Calculated properties

With r2SCAN meta-GGA, we obtain for a (101) slab of tetragonal ReSiB (space group #107) an E_surf of 2.45 J m⁻².